DFT results

According to r²SCAN, a Ru atom occupying a Mg lattice site in magnesium aluminium oxide spinel (space group Fd-3m) (remark: the spin is unsure) has an unpaired-electron count n<sub>unp</sub> at a net charge of -2 of 2, a local magnetic moment on the Ru atom in charge state +4, within its PAW sphere of 1.09 μB, a local magnetic moment on the Ru atom in charge state +3, within its PAW sphere of 0.63 μB, a local magnetic moment on the Ru atom in charge state +1, within its PAW sphere of 3.78 μB, a local magnetic moment on the Ru atom in charge state 0, within its PAW sphere of 3.23 μB and a local magnetic moment on the Ru atom in charge state -1, within its PAW sphere of 2.44 μB. According to r²SCAN, Rh on Hf's site in HfZrO4 (space group P-1) (an ordered alloy) (remark: the spin is unsure) has an unpaired-electron count n<sub>unp</sub> at a net charge of +2 of 3, an unpaired-electron count n<sub>unp</sub> at a net charge of +1 of 2, an unpaired-electron count n<sub>unp</sub> at a net charge of 0 of 1, an unpaired-electron count n<sub>unp</sub> at a net charge of -1 of 0.0, an unpaired-electron count n<sub>unp</sub> at a net charge of -3 of 0.0 and an unpaired-electron count n<sub>unp</sub> at a net charge of -5 of 0.0. At the r2SCAN+rVV10 level, an Au interstitial in cubic Al<sub>4</sub>Sb<sub>3</sub>As (space group P-43m) (ordered alloy) (remark: a lower state may be missing) shows an unpaired-electron count n<sub>unp</sub> at a net charge of +1 of 0.0, an unpaired-electron count n<sub>unp</sub> at a net charge of 0 of 1 and an unpaired-electron count n<sub>unp</sub> at a net charge of -1 of 0.0. According to r²SCAN, a Fe interstitial in rutile germanium oxide (space group P4<sub>2</sub>/mnm) (remark: a lower state may be missing) has an unpaired-electron count n<sub>unp</sub> at a net charge of +3 of 1, an unpaired-electron count n<sub>unp</sub> at a net charge of +1 of 1 and a local magnetic moment on the Fe atom in charge state +3, within its PAW sphere of 0.96 μB. At the r2SCAN+rVV10 level, a Ti interstitial in cristobalite-like germanium(IV) selenide (space group I-42d) (remark: a lower state may be missing; the spin is unsure) shows an unpaired-electron count n<sub>unp</sub> at a net charge of +3 of 1, an unpaired-electron count n<sub>unp</sub> at a net charge of +2 of 2, an unpaired-electron count n<sub>unp</sub> at a net charge of 0 of 2, an unpaired-electron count n<sub>unp</sub> at a net charge of -1 of 1, an unpaired-electron count n<sub>unp</sub> at a net charge of -2 of 0.0 and an unpaired-electron count n<sub>unp</sub> at a net charge of -3 of 1. According to r2SCAN+rVV10, a Ni interstitial in stibnite antimony(III) sulfide (space group Pnma) (remark: a lower state may be missing) has an unpaired-electron count n<sub>unp</sub> at a net charge of +3 of 1, an unpaired-electron count n<sub>unp</sub> at a net charge of +2 of 0.0, an unpaired-electron count n<sub>unp</sub> at a net charge of +1 of 1, an unpaired-electron count n<sub>unp</sub> at a net charge of 0 of 0.0 and an unpaired-electron count n<sub>unp</sub> at a net charge of -2 of 0.0. According to r²SCAN, a Ru atom occupying a La lattice site in rhombohedral lanthanum aluminum oxide (space group R-3c) (remark: the spin is unsure) has an unpaired-electron count n<sub>unp</sub> at a net charge of +1 of 0.0, an unpaired-electron count n<sub>unp</sub> at a net charge of 0 of 1, an unpaired-electron count n<sub>unp</sub> at a net charge of -1 of 0.0, an unpaired-electron count n<sub>unp</sub> at a net charge of -2 of 3, an unpaired-electron count n<sub>unp</sub> at a net charge of -3 of 0.0 and a local magnetic moment on the Ru atom in charge state 0, within its PAW sphere of 0.85 μB. At the r²SCAN level, a K interstitial in monoclinic Al<sub>7</sub>GaN<sub>8</sub> (space group Cm) (ordered alloy) (remark: a lower state may be missing) shows an unpaired-electron count n<sub>unp</sub> at a net charge of +1 of 0.0 and an unpaired-electron count n<sub>unp</sub> at a net charge of 0 of 1. At the r2SCAN+rVV10 level, Pb on Mo's site in 3R-MoS2 (space group R3m) (remark: the spin is unsure) shows an unpaired-electron count n<sub>unp</sub> at a net charge of -1 of 1, an unpaired-electron count n<sub>unp</sub> at a net charge of -2 of 0.0 and a local magnetic moment on the Pb atom in charge state -1, within its PAW sphere of 0.02 μB. According to r²SCAN, a Ru interstitial in rhombohedral barium titanium oxide (remark: the spin is unsure; a lower state may be missing) has an unpaired-electron count n<sub>unp</sub> at a net charge of 0 of 0.0, a local magnetic moment on the Ru atom in charge state +6, within its PAW sphere of 1.19 μB, a local magnetic moment on the Ru atom in charge state +5, within its PAW sphere of 1.71 μB, a local magnetic moment on the Ru atom in charge state +4, within its PAW sphere of 2.46 μB, a local magnetic moment on the Ru atom in charge state +3, within its PAW sphere of 2.12 μB and a local magnetic moment on the Ru atom in charge state +2, within its PAW sphere of 1.53 μB. At the r2SCAN+rVV10 level, Cr on Pb's site in galena (PbS) (space group Fm-3m) shows an unpaired-electron count n<sub>unp</sub> at a net charge of +1 of 3, an unpaired-electron count n<sub>unp</sub> at a net charge of 0 of 4, a local magnetic moment on the Cr atom in charge state +1, within its PAW sphere of 2.82 μB and a local magnetic moment on the Cr atom in charge state 0, within its PAW sphere of 3.41 μB. According to r2SCAN+rVV10, a Ni interstitial in monoclinic BiSbTe<sub>3</sub> (space group P2/m) (ordered alloy) (remark: a lower state may be missing) has an unpaired-electron count n<sub>unp</sub> at a net charge of +2 of 2, an unpaired-electron count n<sub>unp</sub> at a net charge of 0 of 0.0 and a local magnetic moment on the Ni atom in charge state +2, within its PAW sphere of 1.12 μB. At the r²SCAN level, a C atom occupying an O lattice site in wurtzite zinc monoxide (remark: the spin is unsure) shows an unpaired-electron count n<sub>unp</sub> at a net charge of +6 of 0.0. According to r2SCAN+rVV10, Mo on Bi's site in rhombohedral Bi2Se3 (space group R-3m) (remark: the spin is unsure) has an unpaired-electron count n<sub>unp</sub> at a net charge of +3 of 0.0, an unpaired-electron count n<sub>unp</sub> at a net charge of +2 of 1, an unpaired-electron count n<sub>unp</sub> at a net charge of +1 of 2, an unpaired-electron count n<sub>unp</sub> at a net charge of 0 of 3, a local magnetic moment on the Mo atom in charge state +2, within its PAW sphere of 1.22 μB and a local magnetic moment on the Mo atom in charge state +1, within its PAW sphere of 1.91 μB. At the r2SCAN+rVV10 level, a B atom occupying a Te lattice site in cubic CdMg<sub>3</sub>Te<sub>4</sub> (space group P-43m) (ordered alloy) (remark: the spin is unsure) shows an unpaired-electron count n<sub>unp</sub> at a net charge of +4 of 1, an unpaired-electron count n<sub>unp</sub> at a net charge of +3 of 0.0, an unpaired-electron count n<sub>unp</sub> at a net charge of +2 of 1, an unpaired-electron count n<sub>unp</sub> at a net charge of 0 of 3, an unpaired-electron count n<sub>unp</sub> at a net charge of -1 of 2 and an unpaired-electron count n<sub>unp</sub> at a net charge of -2 of 1. According to r²SCAN, an Ag atom occupying a Bi lattice site in Aurivillius-phase strontium bismuth tantalum oxide (space group Cmc2<sub>1</sub>) (remark: the spin is unsure) has an unpaired-electron count n<sub>unp</sub> at a net charge of +3 of 1, an unpaired-electron count n<sub>unp</sub> at a net charge of +2 of 0.0, an unpaired-electron count n<sub>unp</sub> at a net charge of 0 of 0.0, an unpaired-electron count n<sub>unp</sub> at a net charge of -2 of 0.0 and a local magnetic moment on the Ag atom in charge state +3, within its PAW sphere of 0.01 μB. At the r²SCAN level, interstitial Pt in HfSiO4 (space group I41/amd) (remark: the spin is unsure; a lower state may be missing) shows an unpaired-electron count n<sub>unp</sub> at a net charge of +4 of 0.0, an unpaired-electron count n<sub>unp</sub> at a net charge of +3 of 1, an unpaired-electron count n<sub>unp</sub> at a net charge of +2 of 0.0, an unpaired-electron count n<sub>unp</sub> at a net charge of +1 of 1, an unpaired-electron count n<sub>unp</sub> at a net charge of 0 of 0.0 and an unpaired-electron count n<sub>unp</sub> at a net charge of -2 of 0.0. At the r²SCAN level, an Au interstitial in alpha-tellurium(IV) oxide (remark: a lower state may be missing; the spin is unsure) shows an unpaired-electron count n<sub>unp</sub> at a net charge of +3 of 0.0, an unpaired-electron count n<sub>unp</sub> at a net charge of +2 of 1, an unpaired-electron count n<sub>unp</sub> at a net charge of +1 of 0.0, an unpaired-electron count n<sub>unp</sub> at a net charge of -1 of 0.0 and a local magnetic moment on the Au atom in charge state +2, within its PAW sphere of 0.37 μB. According to r²SCAN, Sr on Y's site in cubic Y2O3 (space group Ia-3) (on the 8a site with 6 O neighbours at a mean 2.28 Å) has an unpaired-electron count n<sub>unp</sub> at a net charge of +1 of 0.0. At the r²SCAN level, a Ta interstitial in cubic Zn<sub>7</sub>MgSe<sub>8</sub> (space group F-43m) (ordered alloy) (remark: the spin is unsure; a lower state may be missing) shows an unpaired-electron count n<sub>unp</sub> at a net charge of +5 of 0.0, an unpaired-electron count n<sub>unp</sub> at a net charge of +3 of 2, an unpaired-electron count n<sub>unp</sub> at a net charge of +2 of 3, an unpaired-electron count n<sub>unp</sub> at a net charge of +1 of 2, a local magnetic moment on the Ta atom in charge state +3, within its PAW sphere of 1.22 μB and a local magnetic moment on the Ta atom in charge state +2, within its PAW sphere of 1.70 μB. According to r²SCAN, a Mo interstitial in monoclinic hafnium dioxide (space group P2<sub>1</sub>/c) (remark: the spin is unsure; a lower state may be missing) has an unpaired-electron count n<sub>unp</sub> at a net charge of -1 of 1 and an unpaired-electron count n<sub>unp</sub> at a net charge of -2 of 0.0. According to r²SCAN, an Au interstitial in α-aluminum trifluoride (space group R-3c) (remark: a lower state may be missing; the spin is unsure; the guest may have taken a host atom's site) has an unpaired-electron count n<sub>unp</sub> at a net charge of -1 of 0.0. According to r²SCAN, a Mo interstitial in monoclinic zirconium oxide (space group P2<sub>1</sub>/c) (remark: the spin is unsure; a lower state may be missing) has an unpaired-electron count n<sub>unp</sub> at a net charge of -2 of 0.0 and a local magnetic moment on the Mo atom in charge state -1, within its PAW sphere of 0.91 μB. According to r2SCAN+rVV10, an Ir atom occupying a Ge lattice site in triclinic Ge<sub>4</sub>SeS<sub>3</sub> (space group P-1) (chemically ordered alloy, 2i lattice site, coordination shell of 2 S and 1 Se with mean radius 2.48 Å) (remark: the spin is unsure) has an unpaired-electron count n<sub>unp</sub> at a net charge of +1 of 0.0, an unpaired-electron count n<sub>unp</sub> at a net charge of 0 of 1, an unpaired-electron count n<sub>unp</sub> at a net charge of -1 of 0.0, an unpaired-electron count n<sub>unp</sub> at a net charge of -2 of 1, an unpaired-electron count n<sub>unp</sub> at a net charge of -3 of 0.0 and a local magnetic moment on the Ir atom in charge state 0, within its PAW sphere of 0.28 μB.